{"compound": "Sc5Te4", "space_group": "I4/m", "system": "neutral Te-on-Sc antisite (12-fold site), 27-atom cell", "method": "r²SCAN", "N(E) within ~0.4 eV of EF [states/eV per atom]": 0.923}
{"compound": "Hf₅CuZn₄", "space_group": "#123", "method": "HSE", "N(E) within ~0.2 eV of EF [states/eV per atom]": 0.515}
{"compound": "FeCuAl(100) slab", "space_group": "#129", "system": "thickness t = 7.3 Å", "method": "PET-OMat-S (machine-learned potential)", "surface energy σ [J m⁻²]": 2.01}
{"compound": "Sc3RuPt2", "system": "(10-10) film, about 12 Å thick ({211} on the underlying cubic axes), with Cu for the outermost Pt", "method": "GGA-PBEsol", "remark": "doubtful", "N(E) within ~0.2 eV of EF [states/eV per atom]": 0.546}
{"compound": "HfTaSnSe₆", "space_group": "#156", "method": "r²SCAN+D3(BJ)", "N(E) within ~0.4 eV of EF [states/eV per atom]": 0.240}
{"compound": "Ta₂WB₆", "space_group": "#166", "method": "MS2", "V/N [Å^3/atom]": 9.0}
{"compound": "Na3SbCo2O6", "space_group": "C2/m", "system": "(010) surface, 13.6 Å film", "method": "HSE", "E_vac − E_CBM [eV]": 1.83}
{"compound": "2H-WS₂", "space_group": "#194", "method": "HSE06+D3(BJ)", "calculated largest gap near EF [eV]": 1.302, "calculated energy gap between occupied and unoccupied states [eV]": 1.302, "experiment": "band gap 1.4 eV (bulk, indirect)"}